Calculated properties

r²SCAN predicts that Re on Hf's site in monoclinic HfO2 (P21/c) (net spin 0 μB at charge -3 and 1 μB at charge -4, in a metastable form at charge -3) (remark: one charge is never the lowest (negative U); a lower electronic state was found; such barriers missed their lab check, and real ones can be far lower) has a ΔE_b for electron capture, q = -3 (classical, from potential energy curves along the configuration coordinate) of 0.01 eV and an E_b (Marcus), electron capture, q = -3 of 0.01 eV.